MACE-MPA-0+D3(BJ) (machine-learned potential) gives In2Al2AsSb3 [Pmm2] an enthalpy of formation of -0.1 eV per atom. r²SCAN predicts that a sheet of SnS2 (remark: doubtful: it includes the strain energy of another functional's geometry) has an enthalpy of formation of -0.5 eV per atom. PBE+D3(BJ) predicts that Al2SbAs [P-4m2] (superlattice with a 1 + 1 repeat) has a volume per atom of 26 Å³/atom. PBE predicts that CdZnSe2 [P-4m2] has a hole eff. mass (directional harmonic avg.) of 0.172 m0. PBEsol predicts that ThSiTe [I4/mmm] has a volume per atom of 26 Å³/atom. MACE-MPA-0 (machine-learned potential) gives W3Re [P42/mmc] an arithmetic mean of the Voigt and Reuss shear moduli of 95.97 GPa, a VRH-averaged elastic modulus E of 262.3 GPa, an elastic stiffness constant C11 of 487.6 GPa, an elastic stiffness constant C12 of 202.8 GPa, an elastic stiffness constant C13 of 246.4 GPa and an elastic stiffness constant C33 of 610.9 GPa. PBEsol gives Mg3Zn3SSe5 [Cm] (superlattice with a 2 + 2 repeat) a m_e* of 0.14 m0. PBE predicts that hexagonal yttrium oxide [P-3m1] has an enthalpy of formation of -3.5 eV per atom. When Y2O3 (Ia-3) is measured, the formation enthalpy is -1906 kJ/mol (298 K). PBE gives PdCo2Pt [C2/m] a net magnetic moment μ of 1.1 Bohr magnetons per atom. r²SCAN gives FeCoPt4Ni2 [Pmmm] (superlattice with a 1 + 1 repeat) a density of electronic states g(E) within roughly 0.4 eV on either side of the Fermi level of 0.787 states/eV per atom, a spin polarization near E_F of -54.83 % and a largest local magnetic moment (spin contribution) of 3.331 Bohr magnetons. LDA gives a free-standing 2D crystal of WSeTe a theoretical minimum direct band gap of 1.555 eV. PBE gives Ti2PdPtGeSi [P-4m2] (superlattice with a 2 + 2 repeat) a hole eff. mass (directional harmonic avg.) of 0.798 m0.